Calculated properties

| crystal | space group | system | theory | result |
|---|---|---|---|---|
| AgCr(PO4)2 | P-1 | at 600 K | r²SCAN+U | median heat-carrier speed in the most thermally conductive direction 2.3 km/s; median heat-carrier lifetime in the most thermally conductive direction 3.7 ps |
| Ba2CaIn2P4 | No. 12 | at 300 K | r²SCAN+rVV10 | median heat-carrier speed in the most thermally conductive direction 1.6 km/s; median heat-carrier lifetime in the most thermally conductive direction 9.9 ps |
| Sr3In2As4 | No. 58 | at 600 K | r²SCAN+rVV10 | median heat-carrier speed in the most thermally conductive direction 1.8 km/s; median heat-carrier lifetime in the most thermally conductive direction 4.8 ps |
| AuInSe2 | No. 84 | at 300 K | r²SCAN+rVV10 | v_median of heat carriers along the axis of smallest κ 0.77 km/s; τ_median of heat carriers along the axis of smallest κ 7.9 ps |
| SrY2S4 | Pnma | at 600 K | r²SCAN | median heat-carrier speed in the most thermally conductive direction 2.0 km/s; median heat-carrier lifetime in the most thermally conductive direction 2.4 ps |
| Ga2AlTe3 | No. 12 | at 600 K | r²SCAN+rVV10 | v_median of heat carriers along the axis of smallest κ 0.68 km/s; τ_median of heat carriers along the axis of smallest κ 25 ps |
| KSbO2 | No. 15 | at 300 K | r²SCAN | v_median of heat carriers along the axis of smallest κ 1.3 km/s; τ_median of heat carriers along the axis of smallest κ 8.0 ps |
| Na2MgCl4 | No. 55 | at 300 K | r²SCAN | median heat-carrier speed in the most thermally conductive direction 1.8 km/s; median heat-carrier lifetime in the most thermally conductive direction 1.3 ps |
| BaSm2O4 | No. 62 | at 600 K | r²SCAN | median heat-carrier speed in the most thermally conductive direction 1.9 km/s; median heat-carrier lifetime in the most thermally conductive direction 2.4 ps |
| CoMn4O8 | No. 12 | at 600 K | r²SCAN+U | median heat-carrier speed in the most thermally conductive direction 3.2 km/s; median heat-carrier lifetime in the most thermally conductive direction 2.0 ps |
| CoNb2S6 | P-1 | at 600 K | r²SCAN+rVV10 | median heat-carrier speed in the most thermally conductive direction 2.6 km/s; median heat-carrier lifetime in the most thermally conductive direction 3.7 ps |
| matlockite-type TbOCl | - | at 300 K | r²SCAN | median heat-carrier speed in the most thermally conductive direction 2.2 km/s; median heat-carrier lifetime in the most thermally conductive direction 4.6 ps |